compound	space group	case	theory	near-Fermi-level density of states (DOS, window half-width ≈ 0.4 eV) [states/eV per atom]	E(ε) − E(0) [meV/atom]	mean in-plane stress σ_∥ (positive = tensile) [GPa]
NaMo6Se8	R-3	+2.4% biaxial strain in the (0001) plane	DFT-PBEsol	0.561	5.670	1.868